First-principles data

At the HSE level, Re on Ga's site in wurtzite GaN in P63mc (charge +2, 2 unpaired electrons) (remark: from a small supercell, whose images affect the defect strongly) shows an on-site IFC of Re (softest axis) of 27.5 eV/Å², a middle eigenvalue of the on-site force-constant matrix of Re of 32.5 eV/Å² and a largest eigenvalue of the on-site force-constant matrix of Re of 32.5 eV/Å².